1. short-circuited Ti(0001)/wurtzite Al0.86Sc0.14N(0001)/Ti(0001) capacitor, thickness: 8 cation planes, alloy ordering: zigzag chains of the minority cation, electrodes: hcp Ti strained to the film, domain state: single: PBEsol on r²SCAN+rVV10 geometries (remark: the same calculation in r2SCAN+rVV10 missed its lab check; an interface reacted; includes any change in the interface's bonding) change in electron Schottky barrier height on polarization reversal (P away from minus toward the electrode) -1.00 eV
2. a-InGaZnO (In:Ga:Zn = 1:2:1), O atom (bonded to 2 In, 1 Ga and 1 Zn; 2.97 Å from the defect) at interstitial H (charge -1; as a hydroxyl; nearest metals Ga at 2.5 Å, In at 2.7 Å, In at 3.0 Å, Ga at 3.1 Å and Zn at 3.1 Å): r2SCAN (remark: not checked against measurements; a learned potential made the glass; it may ionize in a larger cell; metals trap two of the electrons, and in HSE06 such forms are almost never as stable as charge +1; without the cell's charged background, about 0.2 eV higher per unit of positive charge; with the core hole its sign may differ) O 1s binding energy shift in the initial-state approximation, relative to the O mean in the pristine film -0.32 eV, initial-state contribution to the O 1s binding energy shift, referenced to the same atom with no defect present -0.13 eV
3. OH-terminated amorphous HfO2 (6.7 OH nm⁻²), band of the symmetric Hf-O stretch of OH bonded to two Hf (mixed with the Hf-O stretch of OH bonded to Hf; one mode per cell) at the reacting site before the step O-H* + HfCl4 → O-HfCl3* + HCl, cell area 1.2 nm²: PBEsol (remark: such values missed their lab check in r2SCAN+rVV10; one small patch, and a learned potential made the glass; less sure, as it couples to atoms that were held) harmonic vibrational frequency 511 cm⁻¹
4. the reaction Ir(EtCp)(chd)* → Ir(cyclo[C(CH2CH2)CHCHCHCH])(chd)* + H* on Ir(100), chd: 1,3-cyclohexadiene: rev-vdW-DF2 (remark: this method missed its lab check; an adsorbed state has a lower form, perhaps behind a barrier) energy barrier for the surface reaction from the adsorbed initial state 0.59 eV
5. 3-atom Nb cluster on TiN(111) capped by 1 ML O occupying the N sites of the following layer, without surface reaction: r²SCAN+rVV10 (remark: this method missed its lab check; rests on an intact structure that is metastable against reacting with the surface; an idealized termination) energy of the heaped or upright form relative to the flat-lying form 1.02 eV
6. OH-terminated amorphous InGaZnO4 (6.9 OH nm⁻²), band of the bend of OH bonded to Ga and In (the highest in wavenumber of 3 such; one mode per cell) at the reacting site after the step O-H* + O-SiH2(NEt2)* → (O)2SiH2* + HNEt2 (earlier: SiH2(NEt2)2 binds at O-H and loses NEt2 as HNEt2), cell area 1.2 nm²: PBEsol (remark: such values missed their lab check in r2SCAN+rVV10; one small patch, and a learned potential made the glass; the product may have lower forms) harmonic vibrational frequency 1094 cm⁻¹
7. amorphous In-Zn mixed oxide with a molar In-to-Zn ratio of 1:5, Zn atom (with a share of the trapped electrons; neighbours O at 1.94, 1.97 and 2.01 Å; nearest metal In at 2.50 Å; 3.86 Å from the defect) at interstitial H (charge -1; as a hydroxyl; nearest metals Zn at 2.5 Å, Zn at 2.6 Å, Zn at 2.6 Å, Zn at 2.7 Å and In at 2.7 Å): LAK on r²SCAN geometries (remark: such values missed their lab check; a learned potential made the glass; it may ionize in a larger cell; metals trap two of the electrons, and in HSE06 such forms are almost never as stable as charge +1; includes a lasting rearrangement of the glass; the sign means little, as η is near 1) C_Q(⁶⁷Zn) 12.5 MHz, electric field gradient asymmetry parameter 0.96
8. Al(N(CH3)2) adsorbed on Al-terminated D023-ZrAl3(110): optB88-vdW//rev-vdW-DF2 (remark: the same calculation in rev-vdW-DF2 missed its lab check) formation energy referenced to solid Al and gas-phase CH4, NH3 and H2 0.75 eV